* tetragonal zirconium(IV) oxide (100), film thickness 10.8 Å: r2SCAN (remark: doubtful: the cells may differ in a second way, such as a distortion that only some of them made, so their differences needn't come from the stated change) E$_{surf}$ 1.3 J/m²; vs expt.: ZrO2 (tetragonal, P42/nmc): mean surface energy = 0.9 J/m² (powder, nanostructure, surface enthalpy, nanocrystalline, area from XRD crystallite size, oxide melt solution calorimetry)
* MgCr2O4 [I41/amd], neutral Mg vacancy, 28-atom cell: PBEsol net spin magnetisation per cell 0.002 μ_B, largest single-site spin moment (m$_{max}$) 2.590 μ_B